Simulation summary

Task: estimate the HSE06 ΔSCF on r2SCAN geometries result for the complex formed by a substitutional Bi dopant and a substitutional Bi dopant in elemental silicon (Si) (charge 0, atom: Bi with 3 Si at 2.64 to 2.65 Å and 1 Bi at 3.19 Å, part of the defect) (remark: such values missed their lab check, which had only other elements; one k-point can split like atoms by about 0.3 eV; the frozen core may make Bi's shifts too large).
Answer: Bi 4f binding energy minus that of bismuth substituting for silicon in charge state +1 -0.96 eV